TiSiC2 in R3m; HSE06+D3(BJ)-ATM; calculated lowest direct band-gap energy E_dir 2.235 eV